DFT results

In2Al2NAs3 [Amm2], Cd substituting for In (next to 2 As and 2 N), 25% Cd by PBEsol => density of states within about 0.4 eV of the Fermi level 0.279 states/eV per atom